An O atom (neighbours Ga at 1.92 Å (which has 4 O), In at 2.23 Å (6 O), In at 2.27 Å (5 O), In at 2.40 Å (6 O); 2.77 Å from the defect) at an O vacancy holding one H (charge +1; as H on metal; the missing O was bonded to 1 In and 2 Ga; nearest metals Ga at 1.9 Å, Ga at 2.5 Å, In at 2.6 Å, In at 2.9 Å and Ga at 3.6 Å) in amorphous In-Ga-O with In:Ga = 2:1 was studied in LAK on r²SCAN geometries (remark: such values missed their lab check; a learned potential made the glass; the sign means little, as η is near 1), where its ¹⁷O quadrupole coupling C_Q (eQV_zz/h) equals -2.91 MHz and its electric field gradient asymmetry parameter equals 0.87.
An O atom (bonded to 1 In and 2 Ga; 3.13 Å from the defect) at an O vacancy (charge +2; the missing O was bonded to 2 In and 1 Ga; nearest metals Ga at 2.3 Å, In at 2.5 Å, In at 2.6 Å, Zn at 2.9 Å and In at 3.1 Å) in non-crystalline In–Ga–Zn oxide with [In]:[Ga]:[Zn] = 3:2:1 was studied in LAK on r²SCAN geometries (remark: such values missed their lab check; a learned potential made the glass), where its ¹⁷O quadrupole coupling C_Q (eQV_zz/h) equals 3.65 MHz.
Within HSE06 on r²SCAN geometries, an O atom (bonded to 2 Ga and 1 Zn; to 2 Ga and 2 Zn without the defect; 2.67 Å from the defect) at interstitial H (charge -1; as a hydroxyl; nearest metals Zn at 2.5 Å, Zn at 2.6 Å, Ga at 2.7 Å, Zn at 2.7 Å and Ga at 2.7 Å) in amorphous Ga-Zn-O with Ga:Zn = 1:2 (remark: such values missed their lab check; a learned potential made the glass; metals trap two of the electrons, and in HSE06 such forms are almost never as stable as charge +1; includes a lasting rearrangement of the glass) is found to have a ¹⁷O quadrupole coupling C_Q (eQV_zz/h) of -4.72 MHz.
An O atom (bonded to 3 In and 1 Zn at 1.98 to 2.28 Å) in non-crystalline In–Ga–Zn oxide with [In]:[Ga]:[Zn] = 2:1:1 (undefected host, quenched structure no. 8) was studied in HSE06 on r²SCAN geometries (remark: such values missed their lab check; a learned potential made the glass), where its ¹⁷O quadrupole coupling C_Q (eQV_zz/h) equals 1.78 MHz.
An O atom (bonded to 2 In, 1 Ga and 1 Zn; 3.81 Å from the defect) at interstitial H (charge +1; as a hydroxyl; nearest metals Ga at 2.4 Å, Zn at 2.4 Å, Ga at 2.9 Å, Zn at 3.0 Å and In at 3.3 Å) in non-crystalline In–Ga–Zn oxide with [In]:[Ga]:[Zn] = 2:1:2 was studied in HSE06 on r²SCAN geometries (remark: such values missed their lab check; a learned potential made the glass), where its ¹⁷O quadrupole coupling C_Q (eQV_zz/h) equals 2.88 MHz.
Within LAK on r²SCAN geometries, an O atom (bonded to 4 Zn; 2.92 Å from the defect) at interstitial H (charge -1; as a hydroxyl; nearest metals Zn at 2.4 Å, Zn at 2.4 Å, Zn at 2.7 Å, Zn at 2.7 Å and Zn at 3.0 Å) in amorphous In-Zn-O with In:Zn = 1:5 (remark: such values missed their lab check; a learned potential made the glass; it may ionize in a larger cell; metals trap two of the electrons, and in HSE06 such forms are almost never as stable as charge +1; includes a lasting rearrangement of the glass) is found to have a ¹⁷O quadrupole coupling C_Q (eQV_zz/h) of -2.29 MHz.
Within LAK on r²SCAN geometries, an O atom (bonded to 3 In and 1 Ga; 3.94 Å from the defect) at interstitial H (charge +1; as a hydroxyl; nearest metals Ga at 2.3 Å, Ga at 2.5 Å, In at 2.7 Å, In at 2.8 Å and Ga at 3.3 Å) in amorphous In-Ga-O with In:Ga = 1:1 (remark: such values missed their lab check; a learned potential made the glass; includes a lasting rearrangement of the glass) is found to have a ¹⁷O quadrupole coupling C_Q (eQV_zz/h) of 1.17 MHz.
An O atom (bonded to 2 In and 1 Zn; 3.50 Å from the defect) at an O vacancy holding one H (charge -1; as H on metal; the missing O was bonded to 3 In; nearest metals In at 1.8 Å, In at 2.1 Å, In at 2.7 Å, In at 3.5 Å and In at 3.6 Å) in amorphous In-Zn-O with In:Zn = 2:1 was studied in LAK on r²SCAN geometries (remark: such values missed their lab check; a learned potential made the glass; it may ionize in a larger cell; metals trap two of the electrons, and in HSE06 such forms are almost never as stable as charge +1), where its ¹⁷O quadrupole coupling C_Q (eQV_zz/h) equals 4.65 MHz.